DFT results

We ran r2SCAN on Ti on Si's site at the perfect screw dislocation in Si (Fd-3m) (Burgers vector 1/2⟨110⟩, line along ⟨110⟩, core structure: glide set, reconstructed with a double period, one defect per 15.4 Å of line) and found that its nearest-neighbor distance of Ti at the dislocation core, charge state 0 is 2.44 Å, its Löwdin charge on Ti at the dislocation core in charge state 0 is 0.78 e, its core-centre distance of the minimum-energy site, charge 0 is 0.9 Å and its excess Voronoi volume of its most stable site in the clean dislocation core, for charge state 0 is 4.5 %. We ran r2SCAN on a Zn atom (bonded to 4 O; 1.69 Å from the defect) at an O vacancy (charge +2; the missing O was bonded to 2 Ga and 1 Zn; nearest metals Zn at 1.7 Å, Ga at 2.2 Å, Ga at 2.6 Å, Ga at 3.1 Å and Zn at 3.1 Å) in non-crystalline Ga-Zn oxide of metal composition Ga:Zn = 2:1 (remark: not checked against measurements; a learned potential made the glass; includes a lasting rearrangement of the glass; without the cell's charged background, about 0.2 eV higher per unit of positive charge; with the core hole its sign may differ) and found that its initial-state contribution to the Zn 1s binding energy shift from the average over Zn atoms in the defect-free film is 0.07 eV and its defect-induced initial-state shift in the Zn 1s binding energy of the same atom is -0.07 eV. We ran PBEsol ΔSCF on r²SCAN+rVV10 geometries on an N atom (bonded to 2 C and Hf, and to Hf of the surface) of intact adsorbed HfCp(NMe2)3 on fluorinated monoclinic HfO2(-111), with 18.3 F per nm² (coverage 0.76 per nm²) (remark: not checked against measurements; the surface is metastable, as it has a lower form; a bond of the surface opens) and found that its core-level N 1s binding-energy shift relative to N bonded to 2 C and Hf in gaseous HfCp(NMe2)3, a mean over 3 such atoms is 2.74 eV. When NaCl-type AlN with 12.5% Be and 12.5% Ge substitution on the cation sublattice (zero pressure, one Al36Be6Ge6N48 SQS) is calculated with r²SCAN+rVV10, the Al effective coordination number is 5.9, the average bond length of Al is 2.015 Å, the Ge effective coordination number is 5.9, the average bond length of Ge is 1.996 Å, the Be effective coordination number is 3.0 and the average bond length of Be is 1.766 Å. When boron incorporated on the tellurium sublattice in rhombohedral Bi3SbTe6 (R-3m) (chemically ordered alloy, 3a site, 6 Bi neighbors, mean bond length 3.26 Å) is calculated with HSE06 (remark: spin-orbit coupling matters here, and is left out; an unsure finite-size correction; this method missed its lab check), the ε(+5/+1) − Ev is 0.38 eV and the Ec − ε(+5/+1) is 0.34 eV. We ran TASK on r²SCAN+rVV10 geometries on an orthorhombic (Pca2_1) Hf0.5Zr0.5O2(001) ferroelectric capacitor with Ti-terminated TiN(111) electrodes at zero bias (film: 8 cation layers of ordered alloy, electrodes: rock-salt TiN strained to film, model: abrupt and single-domain, P reference: cubic fluorite, top interface: 1/2 F added per outermost cation, P direction: toward top) (remark: not checked against measurements; sensitive to spin; the reference film became distorted at an interface) and found that its top-interface CBO shift from the stoichiometric-interface value is 0.49 eV. When chromium incorporated on the tantalum sublattice in trigonal Ta2C (P-3m1) (Δμi ≤ 0 and vacancy E_f ≥ 0 as the only bounds on the rich limits, no limits from other compounds) is calculated with RPBE on r²SCAN geometries (remark: not checked against measurements), the solution energy of Cr under Ta-rich conditions, relative to bulk Cr is 1.44 eV and the solution energy of Cr under C-rich conditions, relative to bulk Cr is 0.45 eV. We ran r²SCAN ΔSCF on r²SCAN+rVV10 geometries on a C atom (in C3H9O2Si; bonded to 3 H and O; one of 2 alike) of the adsorbed product of the step O-H* + SiMe(OMe)3 → O-SiMe(OMe)2* + MeOH on α-cristobalite SiO2(101) with 4.9 single silanols per nm² (coverage 0.61 per nm²) (remark: its lab check passed, but had no case like this; the product may have lower forms) and found that its C 1s BE (vs. E_vac of the adsorbate-free surface, one-point calibration to experiment) is 292.42 eV. We ran r2SCAN on a substrate-free layer, 4.01 nm thick, parallel to the (110) plane of cubic RuAl (Pm-3m) (19-layer slab) (remark: a slightly lower magnetic state may exist) and found that its Fermi-level DOS per atom is 0.810 states/(eV atom). When an extra Sr atom in amorphous La2O3 (charge +2, mean over cells' lowest sites) is calculated with r2SCAN (remark: this method missed its lab check; a learned potential made the glass), the dNN of Sr is 2.44 Å. When an O atom (bonded to 2 In and 2 Zn at 1.98 to 2.35 Å) in amorphous In-Ga-Zn oxide (In:Ga:Zn = 5:1:3) (defect-free, quenched sample 5) is calculated with HSE06 on r²SCAN geometries (remark: such values missed their lab check; a learned potential made the glass), the ¹⁷O quadrupolar coupling constant C_Q is 3.09 MHz. When antipolar orthorhombic (Pbca) Hf0.5Zr0.5O2 with Y on 6.25% of the cation sites and Ta on 6.25% of the cation sites (clamped to the polar phase's (001) plane at +2% biaxial strain, in its own lowest orientation, one quasi-random Hf14Zr14Y2Ta2O64 cell) is calculated with r2SCAN (remark: not checked against measurements), the total energy relative to the ferroelectric orthorhombic (Pca2_1) film is -13.5 meV per formula unit. We ran r2SCAN on an O atom (bonded to 2 In and 1 Ga at 1.79 to 2.11 Å) in amorphous oxide with a metal composition of In:Ga:Zn = 2:3:1 (melt-quench model no. 8, without defects) (remark: such values missed their lab check; a learned potential made the glass) and found that its ¹⁷O quadrupolar coupling constant C_Q is 5.69 MHz and its ηQ is 0.63. We ran transition-state theory on r²SCAN+rVV10 on the reaction Si-OH + CH3OH → Si-OCH3 + H2O of one molecule with one Si-OH bond in amorphous Si36O75H6 cell representing SiO2 with one OH per six silicon atoms (one bond selected for low product energy, r = 1.62 Å, CN(attacked Si) = 4 O, CN(leaving O) = 1 H + 1 Si, angle at the leaving atom 115°) (remark: not checked against measurements; the glass is a bond-switching model; may be several orders of magnitude too high; no tunnelling or back reaction) and found that its log10 of the rate constant in s⁻¹ from the pre-reaction complex at 25 °C is -15.2 and its reaction rate per bond at 25 °C in equilibrium with a gas reservoir at 1 bar (log10 of the value in s⁻¹) is -15.2. We ran HSE06 ΔSCF on r²SCAN+rVV10 geometries on an F atom (bonded to Mo; one of 5 alike) of intact adsorbed MoF6 on β-Si3N4(0001) surface with 6.0 OH and 6.0 NH groups per nm² (coverage 0.67 × 10¹⁴ cm⁻²) (remark: its lab check passed, but had no case like this; the surface is metastable, as it has a lower form; a bond of the surface opens; less sure, as electrons probably drifted into a level that the hole pulls down) and found that its F 1s BE (vs. E_vac of the adsorbate-free surface, one-point calibration to experiment) is 690.19 eV. When an In atom (neighbours O at 2.05, 2.09, 2.15 and 2.18 Å; H at 1.81 Å; nearest metal Zn at 3.08 Å; 1.81 Å from the defect) at interstitial H (charge -1; as H on metal; nearest metals In at 1.8 Å, In at 1.9 Å, In at 3.1 Å, In at 3.3 Å and Ga at 3.4 Å) in amorphous In-Ga-Zn oxide (In:Ga:Zn = 3:1:1) is calculated with HSE06 ΔSCF on r²SCAN geometries (remark: not checked against measurements; a learned potential made the glass; usually not the lowest form at this charge; without the cell's charged background, about 0.2 eV higher per unit of positive charge), the ΔBE(In 3d) relative to the In mean in the defect-free film is -0.31 eV. When an O atom (bonded to 2 In and 2 Zn at 2.00 to 2.21 Å) in amorphous In-Zn oxide (In:Zn = 1:1) (defect-free, quenched sample 7) is calculated with HSE06 on r²SCAN geometries (remark: such values missed their lab check; a learned potential made the glass), the ¹⁷O quadrupolar coupling constant C_Q is 3.93 MHz. We ran rev-vdW-DF2 on Ir(C2H4)2(2,4-pentanedionate) adsorbed on Ir(211) with a precoverage of 7.7 CO per nm² (1.82 nm² cell, acac: acetylacetonate) (remark: a rough estimate, and no saddle; the path's top lies elsewhere) and found that its penetration energy of the molecule through the preadsorbed layer vs. gas phase is 0.21 eV. We ran RPBE//r²SCAN+rVV10 on the reaction Hf* + 4 F* + 3 Ga(NMe2)3(g) → Hf vacancy + HfF(NMe2)3(g) + 3 GaF(NMe2)2(g) at a top Hf atom (originally bonded to 6 F) on amorphous-state HfF4 (lateral cell area of 1.39 nm²) (remark: r2SCAN+rVV10 missed its lab check on which materials etch; one site of one small amorphous model) and found that its ΔE_rxn per atom removed (overall reaction) is 1.74 eV. When an H atom (neighbours In at 1.98 Å (which has 5 O), In at 2.00 Å (3 O); nearest O at 2.58 and 2.60 Å) at an O vacancy holding one H (charge 0; as H on metal; the missing O was bonded to 4 In; nearest metals In at 1.9 Å, In at 2.0 Å, In at 2.5 Å, In at 2.9 Å and In at 4.1 Å) in amorphous In-Ga-Zn oxide (In:Ga:Zn = 10:1:1) is calculated with HSE06 on r²SCAN geometries (remark: a learned potential made the glass; it may ionize in a larger cell; this form is never the stable one in HSE06), the Ns↑ − Ns↓ in the atom's PAW sphere is 0.072 electrons. When Al migration by the interstitial mechanism in Ni3Si (Pm-3m) is calculated with r2SCAN, the Bader charge of Al in the lowest-energy configuration is 2.23 e, the local magnetic moment on Al in the most stable configuration is 0 μ_B, the ground-state relaxation volume is 21.9 Å^3, the shortest Al–Ni interatomic distance in the most stable configuration is 2.30 Å and the shortest Al–Si interatomic distance in the most stable configuration is 2.60 Å. We ran PBEsol on HSE06 geometries on B on C's site next to a vacancy of C in 3C-SiC (F-43m) (3C polytype, charge 0, spin 1/2, about Cs symmetry, nucleus: C with 4 Si at 1.87 to 1.88 Å, 1.87 Å from the atom with the most spin, mean of 2 alike) (remark: not a gapped ground state in this method) and found that its ¹³C isotropic hyperfine parameter a_iso is 9.07 MHz, its ¹³C anisotropic hyperfine parameter b (A∥ = a + 2b) is 1.68 MHz and its net unpaired spin inside the atomic Voronoi polyhedron is 0.018 electrons. We ran r2SCAN on a nitrogen-on-boron antisite defect in h-BN (P63/mmc) (total spin moment of 1 μB in the +1 charge state and 0 μB in the 0 charge state) (remark: from an extrapolated curve; such barriers missed their lab check, and real ones can be far lower) and found that its classical h⁺ capture barrier (CCD curve crossing, q_initial = 0) is 0.09 eV. When the reaction O-H* + O-AlMe2* → (O)2AlMe* + CH4 (later ligand exchange; following O-H* + AlMe3 → O-AlMe2* + CH4; the grafted Al is bonded to one O and one OH of the surface) on hydroxylated hexagonal La2O3(0001) at a coverage of 10.0 OH per nm² (1.20 nm² slab cell) is calculated with HSE06-D3(BJ)//r²SCAN+rVV10 (remark: not checked against measurements), the ΔE_rxn (separated products, best site found) is -0.36 eV.